DFT results

Calculations on Pt3AuZn2 (P4/mmm, tetragonal) with DFT-r2SCAN yield an unscreened free-carrier plasma energy ħω_p of 7.29 eV, a lowest unscreened intraband plasma energy over electric-field directions of 7.22 eV, a localized surface plasmon resonance quality factor −ε_1/ε_2 at 633 nm of 0.36, a solar absorptivity of the opaque material of 32 %, a visible light transmittance of a 10 nm film of 25 % and a hyperbolic window width of 0.00 eV.